Computed values

Task: estimate the LDA+U result for Lu substituting for Ba in scheelite-type BaWO4 (I41/a) (1 in 4) (remark: doubtful).
Answer: net spin moment of the cell 0.410 μB and largest spin moment on one atom 0.253 μB

Q: What does SG4 give for a neutral helium interstitial in tetragonal AuAg₂GeSe₄ (I4̄, tetragonal) (32-atom supercell, referenced to the pure elements) (remark: doubtful: it includes the strain energy of another functional's geometry)?
A: The formation energy is 0.65 eV.

Task: estimate the DFT (PBEsol) result for palladium-site ruthenium in cubic PdIn (Pm3̄m, cubic) (1 of 16 replaced).
Answer: density of states within about 0.4 eV of the Fermi level 0.348 states/eV per atom

Q: What does DFT-LDA give for tantalum-site indium (site 1 of 2) in 4Hb-TaSe₂ (1 of 16 replaced) (remark: doubtful: the cells may differ in a second way, such as a distortion that only some of them made, so their differences needn't come from the stated change)?
A: The density of states within about 0.4 eV of the Fermi level is 0.532 states/eV per atom.

Q: What does DFT (r2SCAN) give for rhombohedral Mg₂CdZn₂Se₅ (R3m, rhombohedral)?
A: The volume is 25.3 Å³/atom.

Q: What does PET-MAD-S 1.6 (machine-learned potential) give for a neutral vacancy on the selenium sublattice (next to 1 Al and 1 Ga) in tetragonal In₄Ga₃AlSe₈ (P4̄2m, tetragonal) (32-atom supercell, referenced to the pure elements)?
A: The formation energy is 2.43 eV.

Q: What does DFT (r2SCAN) give for hexagonal Ti₄AuAsN₂ (P6̄m2, hexagonal)?
A: The formation energy is -1.32 eV/atom.

Task: estimate the PET-OMat-S (machine-learned potential) result for the (110) surface plane of cubic Cs₂TlRuF₆ (Fm3̄m, cubic) (13.0 Å thick film).
Answer: surface energy 0.18 J/m2

Task: estimate the vdW-DF-C09 result for orthorhombic Pd₆Pt₂In (Immm, orthorhombic) (remark: doubtful: it includes the strain energy of another functional's geometry).
Answer: energy of mixing from Pt8In and Pd8In in the I4/mmm structure -16.43 meV/atom

Task: estimate the hybrid DFT (HSE06) result for tellurium-site bromine in hexagonal La₆RhTe₂ (P6̄2m, hexagonal) (16.7% Br-doped).
Answer: density of states within about 0.4 eV of the Fermi level 0.766 states/eV per atom

Q: What does MACE-MPA-0 (machine-learned potential) give for Fe2Ni5 (R-3m)?
A: The volume is 11.2 Å³/atom.

Task: estimate the PET-OMat-S (machine-learned potential) result for neutral interstitial selenium in orthorhombic ordered Hg₀.₅Zn₀.₅Se (Pmn2₁, orthorhombic) (32-atom supercell, referenced to the pure elements).
Answer: formation energy 1.46 eV

Task: estimate the HISS result for monoclinic Ga₂V₂O₇ (C2/m, monoclinic).
Answer: largest spin moment on one atom 0.917 μB

Q: What does DFT (r2SCAN) give for PdGa3Sn (P21/m)?
A: The shortest distance between two atoms is 2.516 Å.

Q: What does vdW-DF-cx give for the (001) surface of ullmannite-type IrSbSe (P213) (12.4 Å film)?
A: The ionization potential is 4.94 eV.

Task: estimate the PET-OMAD-S (machine-learned potential) result for the (001) surface plane of orthorhombic Ti₃Rh (Cmcm, orthorhombic) (8.8 Å thick film).
Answer: surface energy 1.99 J/m2

Task: estimate the rev-vdW-DF2 result for neutral antisite calcium on the magnesium sublattice in orthorhombic BaCaMgTe₃ (Cmcm, orthorhombic) (36-atom supercell, referenced to the pure elements) (remark: doubtful: it includes the strain energy of another functional's geometry).
Answer: formation energy -0.63 eV

Q: What does MACE-MPA-0 (machine-learned potential) give for bismuth-site selenium in tetragonal BaMn₂Bi₂ (I4/mmm, tetragonal) (1 of 10 replaced) (remark: not the ground state)?
A: The substitution energy is -1.19 eV.

Q: What does DFT (r2SCAN) give for the (112̄0) surface plane of rhombohedral FeCo₅Pd (R3m, rhombohedral) (5.1 Å thick film)?
A: The density of states within about 0.2 eV of the Fermi level is 0.808 states/eV per atom, the spin polarisation near the Fermi level is -58.16 % and the largest spin moment on one atom is 3.101 μB.

Task: estimate the DFT (r2SCAN) result for the (112̄0) surface plane of rhombohedral RuNi₂Cu (R3m, rhombohedral) (5.1 Å thick film).
Answer: surface energy 2.33 J/m2

Q: What does HISS give for gallium-site germanium in tetragonal Ga₂S₃ (I4₁md, tetragonal) (6.25% Ge-doped)?
A: The theoretical widest gap near the Fermi level is 1.759 eV, the theoretical gap between filled and empty levels is 1.286 eV, the net spin moment of the cell is 1 μB and the largest spin moment on one atom is 0.211 μB.
As measured, undoped Ga2S3 (Cc) has a band gap of 3.2 eV.

Task: estimate the mBEEF result for the (001) surface plane of monoclinic RhBi₂ (9.3 Å thick film) (remark: doubtful: it includes the strain energy of another functional's geometry).
Answer: surface energy 0.72 J/m2

Q: What does PBEsol+DMFT give for a neutral vacancy on the hafnium sublattice (site 1 of 2) in tetragonal Hf₃TaFe₄ (P4/mmm, tetragonal) (32-site supercell)?
A: The largest lasting moment of a d shell in the paramagnet is 0.453 μB and the largest instantaneous moment of a d shell is 1.760 μB.

Q: What does DFT (r2SCAN) give for the (110) surface plane of tetragonal Ti₂NbCN₂ (I4mm, tetragonal) (8.6 Å thick film)?
A: The work function is 3.02 eV.